Compound	Space group	Case	Functional	Remark	Result	experimental value
GaAl5As6(100)	C2/m, monoclinic	20.0 Å thick film	DFT (LDA)	-	vacuum work function 4.8 eV	-
PdTe2	Pa-3	(111) surface, 7.6 Å film	DFT (r2SCAN)	-	average nearest-neighbor distance 2.663 Å; extent of the slab's atomic coordinates along the surface normal 6.240 Å; shortest nearest-neighbor distance 2.623 Å	-
romarchite (SnO)	-	2D slab, 4-layer slab	DFT (LDA)	-	electron affinity 4.2 eV	SnO (P4/nmm): electron affinity 3.8 eV (printed film about 4 nm thick, UPS)
Hf3TiS8	P-3m1, trigonal	-	DFT (r2SCAN)	-	calculated lowest direct bandgap 0.740 eV	-
CeZrO2S2	R3m	sheet, 1 layer	DFT (PBE)	doubtful	E_vac − E_VBM 7.5 eV	-
2H-WSe2	P63/mmc	neutral W vacancy, 24-atom cell	optB88-vdW	doubtful: the moment doesn't fit the electron count, so bands are partly filled on this k-mesh	net spin magnetization integrated over the cell 0.747 μB; maximum atom-resolved spin moment 0.105 μB	-
Ge2N2O(010)	Cmc2_1, orthorhombic	11.7 Å thick film	HSE06@PBE	-	E_vac − E_VBM 7.5 eV	-
NbSSe	Pm, monoclinic	2D slab, 2-layer slab	PBE+D3(BJ)	-	DOS near EF (about ±0.2 eV) 0.777 states/eV per atom	-
Sr2OI2	Ibam	-	PBE+D3	-	me* 0.31 m0	-
hcp Ru(10-10)	P6_3/mmc, hexagonal	14.1 Å thick film	DFT (PBE)	-	γ_surf 3.0 J m⁻²	-
Mg2SnSiN4	Pc, monoclinic	-	PET-OMat-S+D3(BJ) (machine-learned potential)	-	compression modulus 142 GPa	-
Janus PtSSe	P3m1	sheet, 1 layer	PBE+D3(BJ)	doubtful	E_vac − E_VBM 6.3 eV	-